Simulation summary

r2SCAN+U predicts that a (1 0 0)-oriented surface of potassium lead hexanitronickelate(II) (K$_{2}$PbNi(NO$_{2}$)$_{6}$) in Fm-3, no. 202 (outermost layer 2 O, subsurface a half-occupied layer of K and N) has a surface energy σ of 0.30 J/m².
r²SCAN gives a (1 0 0)-oriented surface of Ba$_{2}$ZnGe$_{2}$O$_{7}$ in P-42$_{1}$m, no. 113 (outermost layer O, subsurface Ba) a surface energy σ of 1.01 J/m².